Compound; Symmetry; Case; Functional; Remark; Result
OH⁺ + Al + 2e⁻ fragmentation channel of gas-phase Al(OH) under electron ionization; -; -; PBE0-D3(BJ)//ωB97X-D3(BJ); not checked against measurements; 0 K thermochemical limit for the reaction 18.35 eV
a-InGaZnO4 at a low density of 4.75 g/cm³; -; "Ga atom (neighbours O at 1.76, 1.77 and 1.80 Å; nearest metal Ga at 3.07 Å; 2.54 Å from the defect) at an O vacancy (charge +2; the missing O was bonded to 1 In, 1 Ga and 1 Zn; nearest metals Zn at 1.9 Å, In at 2.2 Å, Ga at 2.5 Å, Ga at 3.2 Å and Ga at 3.3 Å)"; r2SCAN ΔSCF; "not checked against measurements; a learned potential made the glass; without the cell's charged background, about 0.2 eV higher per unit of positive charge"; Ga 2p chemical shift in binding energy, referenced to the average of all Ga sites in the defect-free film 0.97 eV
YAl3N4; Cm; P at the Al position (P_Al), an ordered alloy, on the 2a site with 4 N neighbours at a mean 1.96 Å; HSE06 hybrid DFT; this charge state isn't settled; "closest phosphorus–nitrogen distance, charge state -3 1.77 Å; off-center displacement of P (charge state -3) 0.80 Å; closest phosphorus–nitrogen distance, charge state -4 1.86 Å; off-center displacement of P (charge state -4) 0.92 Å"
the reaction Al(acac)I2* → AlI2* + acac* on Al-terminated θ-CuAl2(001); -; acac: acetylacetonate; rev-vdW-DF2; "this method missed its lab check; an adsorbate has partly split; DFT didn't follow the whole path"; activation energy from the adsorbed reactant 0.98 eV
isolated neutral Al–As atom pair; -; lowest electronic state found, classical scattering by the repulsive part of the potential, Al striking As at rest, by laboratory energy; scalar-relativistic r2SCAN; not checked against measurements; "elastic stopping cross section at 136 eV 167 eV Å²; elastic stopping cross section at 408 eV 290 eV Å²; elastic stopping cross section at 1360 eV 490 eV Å²; elastic stopping cross section at 4080 eV 676 eV Å²"
B interstitial inside the layer of free-standing monolayer 2H-WS2; -; -; r2SCAN+rVV10+SOC; "the same atoms are lower as another defect; such values missed their lab check"; "(+1/0) defect level above the top of the valence band 0.83 eV; (+1/0) defect level below the bottom of the conduction band 0.88 eV; ε(+1/0) vs. vacuum -4.89 eV; (0/−1) defect level above the top of the valence band 1.29 eV; (0/−1) defect level below the bottom of the conduction band 0.43 eV; ε(0/-1) vs. vacuum -4.44 eV"
orthorhombic Hf0.5Zr0.5O2(100) on amorphous SiO2; -; "Zr atom (bonded to 7 O at 2.09 to 2.32 Å; 3.8 Å from the defect's centre; 3.6 Å into the orthorhombic Hf0.5Zr0.5O2 from the interface) at interstitial H (charge +1; 2.2 Å into the orthorhombic Hf0.5Zr0.5O2 from the interface) in a stack"; PBEsol ΔSCF on HSE06 geometries; "atoms' shifts narrowly missed their lab check; one small model of the interface; the alloy is an ordered stand-in"; "core-level Zr 3d binding-energy shift (relative to the mean line inside the orthorhombic Hf0.5Zr0.5O2 without the defect) 0.15 eV; initial-state part of the Zr 3d shift (relative to the mean line inside the orthorhombic Hf0.5Zr0.5O2 without the defect) 0.15 eV; final-state contribution to the Zr 3d core-level shift relative to the average line inside defect-free orthorhombic Hf0.5Zr0.5O2 0.00 eV"
amorphous SiO2 surface at a coverage of 4.1 F atoms per nm²; -; "O atom (in Cl3MoO; bonded to Mo) of reacted MoOCl4 (split into Cl3MoO (on O) and Cl (on Si)), coverage 0.69 per nm²"; HSE06 ΔSCF on r2SCAN+rVV10 geometries; "its lab check passed, but had no case like this; one small patch, and a learned potential made the glass; the surface is metastable, as it has a lower form; other products may be lower"; "O 1s core ionization energy (relative to the vacuum level of the surface with no adsorbate, calibrated using one experimental peak) 538.58 eV; O 1s core-level shift with respect to the substrate line -0.22 eV"
clean (111) facet of Cu; -; reaction SiMe3Cl → SiMe3* + Cl* (SiMe3Cl = chlorotrimethylsilane), 0.88 nm² cell; r2SCAN+rVV10; this method missed its lab check on barriers; "activation barrier relative to the adsorbed state 0.96 eV; ETS − E(separated reactants) 0.39 eV"
gas-phase dissociation InCl2(OtBu) → InCl2 + OtBu; -; -; ωB97M-V//ωB97X-D3(BJ); not checked against measurements; bond dissociation energy at 0 K 3.04 eV
gaseous ZnEt(SMe); -; name: ethyl(methanethiolato)zinc; ωB97M-V//ωB97X-D3(BJ); -; "S 3p contribution to the hole orbital after ionisation without geometry relaxation 91 %; H 1s contribution to the hole orbital after ionisation without geometry relaxation 5 %; r_rms of the orbital vacated on vertical ionisation 1.5 Å"
Si(111) covered by 1 ML H (one per top Si atom); -; etch step (*Si)SiH3 + H2O(g) → *SiH + SiH3(OH)(g) (H2O breaking the last Si-Si back bond), 1.15 nm² cell; transition-state theory on RPBE//r2SCAN+rVV10; r2SCAN+rVV10 missed its lab check on barriers; "log10 of the reaction rate per free site (s⁻¹) from the gas at 1 Torr and 25 °C -24.6; log10 of the reaction rate per free site (s⁻¹) from the gas at 1 Torr and 250 °C -13.1; log10 of the reaction rate per free site (s⁻¹) from the gas at 1 Torr and 600 °C -6.8"
NH2- and NH-covered beta-phase Si3N4(0001) (6.0 and 6.0 per nm², respectively); -; "C atom (in C9H17N2Zr; bonded to H, 2 C and Zr; one of 5 alike) of the adsorbed product of the step N-H* + ZrCp(NMe2)3 → N-Zr(C5H5)(NMe2)2* + HNMe2, coverage 0.67 per nm²"; HSE06 ΔSCF on r2SCAN+rVV10 geometries; "its lab check passed, but had no case like this; the product may have lower forms"; C 1s core ionization energy (relative to the vacuum level of the surface with no adsorbate, calibrated using one experimental peak) 289.05 eV
gas-phase dissociative ionization e⁻ + InMe3(PH3) → InMe2(PH3)⁺ + CH3 + 2 e⁻; -; -; r2SCAN-D4//ωB97X-D3(BJ); not checked against measurements; 0 K thermochemical limit for the reaction 7.79 eV
bare Ru(0001); -; "surface Ru atom (bonded to H and 9 Ru, and to S of the adsorbate; 0.1 Å above the adsorbate-free surface's top heavy atom) beside reacted MeSH (split into CH3S (on Ru) and H (on Ru)), coverage 0.99 per nm²"; PBEsol ΔSCF on r2SCAN+rVV10 geometries; "its lab check passed, but had no case like this; other products may be lower"; "EB(Ru 3d5/2) (EF = 0, calibrated to one experimental line) 279.78 eV; Ru 3d5/2 core-level shift with respect to the substrate line -0.21 eV"
m-HfO2(-111) surface with mixed hydroxylation, 2.3 bridging and 2.3 terminal OH per nm²; -; reaction O-H* + Hf(NEt2)4 → O-Hf(NEt2)3* + HNEt2 (first ligand exchange), 1.31 nm² cell; ωB97M-V//r2SCAN+rVV10; "not checked against measurements; includes a rearrangement after desorption"; desorption energy of the gas-phase product -0.41 eV
pristine CoSi2(111) terminated by a complete Si–Co–Si triple layer; -; "surface Co atom (bonded to H and 7 Si, and to B of the adsorbate; 0.4 Å below the adsorbate-free surface's top heavy atom) beside reacted B2H6 (split into B2H5 (on Co and Si) and H (on Co)), coverage 0.91 per nm²"; r2SCAN on r2SCAN+rVV10 geometries; other products may be lower; "Bader charge on Co in the ground state -0.70 e; Bader charge on Co in the core-hole state, including the charge of the hole -0.49 e"
intermediate of the gas-phase ligand exchange Al(CH3CH(CH3)O)(CH3)2 + Zn(C2H5)2 → Al(C2H5)(CH3)2 + Zn(CH3CH(CH3)O)(C2H5); -; singlet, with both the old and the new bonds; ωB97M-V//ωB97X-D3(BJ); not checked against measurements; ΔH_298 with respect to the isolated reactants -85.8 kJ/mol
gaseous RhF2(NH2); -; name: amidodifluororhodium; ωB97M-V//ωB97X-D3(BJ); -; "rhodium 4d content of the orbital containing the added electron in the relaxed negative ion 64 %; nitrogen 2p content of the orbital containing the added electron in the relaxed negative ion 27 %; r_rms (added-electron orbital, anion at its optimized geometry) 1.4 Å"
the gas-phase dissociation ScH3 → ScH2 + H; -; -; PBE0-D3(BJ)//ωB97X-D3(BJ); not checked against measurements; bond dissociation energy at 0 K 2.84 eV
non-crystalline Al2O3 with 7.2 surface OH groups per square nanometer; -; reaction O-H* + SiMe(NMe2)3 → O-SiMe(NMe2)2* + HNMe2 (SiMe(NMe2)3 = tris(dimethylamino)(methyl)silane), 1.11 nm² cell, gas at 10 Pa; transition-state theory on rev-vdW-DF2//r2SCAN+rVV10; "this method missed its lab check on sticking probabilities; a higher saddle may lie on the way; one patch of a glass that a learned potential made; the slab has a lower form"; "Arrhenius activation energy referenced to the adsorbed state at 250 °C 0.57 eV; log10 k_fwd (k_fwd in s⁻¹, adsorbed reactant) at 250 °C 6.2; lg of the reactive collision probability at the surface at 250 °C -9.1"
La-doped wurtzite Al0.75Sc0.25N with La on 4.17% of cation sites; -; stress-free, one quasi-random Al34Sc12La2N48 cell; HSE06 hybrid DFT; the same calculation in r2SCAN+rVV10 missed its lab check; "ε∞ (E ⊥ c) 4.80; ε∞,∥ 4.94"
SiGe (F-43m) with In on 6.25% of the Ge sites (1.5×10²¹ cm⁻³); -; ordered alloy, periodic array of neutral dopants, at the undoped r2SCAN lattice, no spin-orbit coupling; TASK on r2SCAN geometries; not checked against measurements; impurity scattering potential for holes (rms matrix element times cell volume) at q = 0.80 Å⁻¹ and 0.36 eV from the valence band edge 150 eV Å³
gas-phase dissociative electron attachment e⁻ + AsH2(OiPr) → AsH2⁻ + OiPr; -; -; r2SCAN-D4//ωB97X-D3(BJ); not checked against measurements; 0 K thermochemical limit for the reaction 1.47 eV